First-principles data

rhombohedral Pt3Pd5 in R-3m, Ni at the Pd position (Ni_Pd) (site 3 of 3), 1 in every 20 substituted
functional: DFT-PBEsol
substitution energy: 0.09 eV

orthorhombic Pt2PdGe in Fmmm, Cu at the Pt position (Cu_Pt) (13-fold site), 1 in every 16 substituted
functional: r2SCAN+rVV10
remark: doubtful: it includes the strain energy of another functional's geometry
substitution energy: 0.25 eV

Zr3O in P6322, Ni substituting for Zr, 1 in 18
functional: DFT-HSE06
substitution energy: 1.45 eV

tetragonal GeS2 in I-42d, Au at the Ge position (Au_Ge), 1 in every 10 substituted
functional: N12
remark: doubtful: it includes the strain energy of another functional's geometry
substitution energy: 3.47 eV

triclinic Pb7S4Se3 in P1, As at the Se position (As_Se) (site 2 of 3), 1 in every 6 substituted
functional: DFT-PBEsol
remark: doubtful
substitution energy: 1.54 eV

rhombohedral MgCd2ZnTe4 in R3m, Sb at the Te position (Sb_Te) (next to 1 Cd and 3 Zn), 1 in every 16 substituted
functional: r2SCAN+rVV10
substitution energy: 1.71 eV

ThCoSb in F-43m, Ni substituting for Co, 1 in 8
functional: DFT-PBEsol
substitution energy: -0.04 eV

monoclinic In5Sn2Bi5 in C2/m, Mg at the Bi position (Mg_Bi) (12-fold site), 1 in every 15 substituted
functional: DFT-HSE06
remark: doubtful: it relaxed to a cell whose proportions differ from the given one's by over 8%
substitution energy: -0.16 eV

Ga3Al2BAs6 in P1, Cd substituting for Al (site 1 of 2), 1 in 4
functional: DFT-r2SCAN
substitution energy: 1.66 eV

epsilon-FeSi-type NiSi, Mg at the Si position (Mg_Si), 1 in every 16 substituted
functional: MS-PBEl
remark: doubtful: it includes the strain energy of another functional's geometry
substitution energy: -0.69 eV

CdSe in Pmmn, S substituting for Se (site 1 of 2), 1 in 12
functional: DFT-PBEsol
substitution energy: -0.13 eV

orthorhombic MgZn2S2Te in Imm2, Cu at the Mg position (Cu_Mg), 1 in every 5 substituted
functional: DFT-HSE06
remark: doubtful: it includes the strain energy of another functional's geometry
substitution energy: 2.28 eV

orthorhombic FeN2 in Pnnm, Zn at the Fe position (Zn_Fe), 1 in every 8 substituted
functional: DFT-HSE06
substitution energy: 0.42 eV

brownmillerite-type Ca2Al2O5, Ti at the Ca position (Ti_Ca), 1 in every 8 substituted
functional: BEEF-vdW
remark: doubtful: it includes the strain energy of another functional's geometry
substitution energy: 2.94 eV

laitakarite (Bi4Se3), Ag at the Bi position (Ag_Bi) (3-fold site), 1 in every 16 substituted
functional: r2SCAN+D3(BJ)
substitution energy: 1.34 eV

monoclinic Ca2HfZrSb4 in P2/m, Bi at the Sb position (Bi_Sb) (next to 3 Ca, 1 Hf and 2 Zr), 1 in every 16 substituted
functional: DFT-HSE06
substitution energy: 0.53 eV